Simulation summary

Br4I2SnZn, freestanding sheet by PET-OMAD-S (machine-learned potential) (remark: doubtful: the cell and its end members may not have kept one structure) => E_mix (reference: ZnSnBr6 and ZnSnI6 sheets of the same type) 4.124 meV per atom